Calculated properties

1. Y3BiO4Cl4 in #25: r2SCAN+rVV10 heat of formation -3.0 eV per atom
2. Ti3HgC in Pm-3m: isotropic Eliashberg theory in PBEsol isotropic Migdal–Eliashberg critical temperature 0.0 K
3. LuSnGe in Cmcm: PBEsol resistivity ρ at 300 K 15 micro-ohm cm
4. Na2Pb2O3 in #15: r2SCAN heavier-carrier mean m* 3.59 m0
5. Zr2N2ICl in Pmm2: r2SCAN+rVV10 magnetization M 0.0 μB per atom
6. platinum digermanide in #225: r2SCAN magnetization M 0.0 μB per atom
7. manganese monophosphide in #194: r2SCAN signed spin polarisation of the current (majority +, minority −) 0.0 %, smallest unscreened plasma frequency for any polarisation direction 2.79 eV, plasma frequency maximized over polarization directions 2.93 eV, ρλ 19.6 10⁻¹⁶ Ω m², resistivity–mean free path product along the most favorable axis 17.6 10⁻¹⁶ Ω m², ρ0λ along the worst transport axis 20.7 10⁻¹⁶ Ω m²
8. Ti2W5Tc in #123: r2SCAN heat of formation -0.2 eV per atom